r²SCAN on r²SCAN+rVV10 geometries predicts that wz-AlN with V_N at the 180° DW on (10-10) (IDB* zigzag inversion boundary, net charge +3 on the defect, defect density on the wall 1 per 93 Å², wall moving as a whole flat front) (remark: not checked against measurements) has a barrier for the same area of wall without the defect of 3.110 eV. HSE06 on r²SCAN+rVV10 geometries gives hafnium on the niobium sublattice at the 180-degree (11-20) domain wall in R3c-phase LiNbO3 (on the Y wall with the defect in charge state -1 at (0.5, 0.5, 0.5) of the paraelectric parent's rhombohedral cell, one defect every 82 Å² of wall) (remark: not checked against measurements) a barrier for the same area of wall without the defect of 0.219 eV. LDA on r²SCAN+rVV10 geometries gives H(O) substitutional point defect at the 180° domain wall with (010) wall plane in FE orthorhombic Pca2_1 HfO2 (sign-flipped tetragonal distortion, zero polar-layer shift, Pbca-like at the wall, q = +1, defect at x = 0.25, y = 0.25, z = 0.25 of the nonpolar parent cell, 4-fold O site, areal density 1/(53 Å²) on the wall, wall migration with oxygen passing through the plane of cations) (remark: not checked against measurements) a barrier for the same area of wall without the defect of 0.840 eV. r²SCAN on r²SCAN+rVV10 geometries gives N(O) substitutional point defect at the 180° domain wall with (010) wall plane in FE orthorhombic Pca2_1 HfO2 (with the tetragonal pattern kept and the polar layers in register, at -1% biaxial strain across the polar axis, charge -1, defect at (0.25, 0.25, 0.25) of the non-polar parent's cell, 4-fold O site, one defect per 53 Å² of wall, wall moving with oxygen staying in its cation tetrahedron) (remark: not checked against measurements) a barrier for the same area of wall without the defect of 0.235 eV.